Relaxed structures from a DFT study of a free-standing 3.11 nm thick (0001) film of Pt2Al3 (P-3m1); 30 atomic layers, both faces Al-terminated and cut 0.97 Å above the next Pt layer

They can include metastable forms, forms that only their symmetry keeps from distorting, and reference structures, such as a clean host or a free molecule. Many lattices were held, and may come from another functional.

A film (18 Al and 12 Pt atoms), relaxed in PBEsol:
30
Lattice="4.2083 0 0 2.1041 3.6445 0 0 0 44.6" pbc="T T F"
Al 2.104 1.215 7.6
Pt 4.208 2.43 8.452
Al 0 0 9.263
Pt 2.104 1.215 10.222
Al 4.208 2.43 11.138
Al 2.104 1.215 12.698
Pt 4.208 2.43 13.666
Al 0 0 14.512
Pt 2.104 1.215 15.365
Al 4.208 2.43 16.349
Al 2.104 1.215 17.867
Pt 4.208 2.43 18.85
Al 0 0 19.706
Pt 2.104 1.215 20.559
Al 4.208 2.43 21.538
Al 2.104 1.215 23.062
Pt 4.208 2.43 24.041
Al 0 0 24.894
Pt 2.104 1.215 25.75
Al 4.208 2.43 26.733
Al 2.104 1.215 28.251
Pt 4.208 2.43 29.235
Al 0 0 30.088
Pt 2.104 1.215 30.934
Al 4.208 2.43 31.902
Al 2.104 1.215 33.462
Pt 4.208 2.43 34.378
Al 0 0 35.337
Pt 2.104 1.215 36.148
Al 4.208 2.43 37

A film (18 Al and 12 Pt atoms), relaxed in r2SCAN:
30
Lattice="4.2083 0 0 2.1041 3.6445 0 0 0 44.6" pbc="T T F"
Al 2.104 1.215 7.612
Pt 4.208 2.43 8.437
Al 0 0 9.249
Pt 2.104 1.215 10.232
Al 4.208 2.43 11.132
Al 2.104 1.215 12.697
Pt 4.208 2.43 13.656
Al 0 0 14.515
Pt 2.104 1.215 15.383
Al 4.208 2.43 16.347
Al 2.104 1.215 17.878
Pt 4.208 2.43 18.843
Al 0 0 19.701
Pt 2.104 1.215 20.57
Al 4.208 2.43 21.536
Al 2.104 1.215 23.064
Pt 4.208 2.43 24.03
Al 0 0 24.899
Pt 2.104 1.215 25.757
Al 4.208 2.43 26.722
Al 2.104 1.215 28.253
Pt 4.208 2.43 29.217
Al 0 0 30.085
Pt 2.104 1.215 30.944
Al 4.208 2.43 31.903
Al 2.104 1.215 33.468
Pt 4.208 2.43 34.368
Al 0 0 35.351
Pt 2.104 1.215 36.163
Al 4.208 2.43 36.988
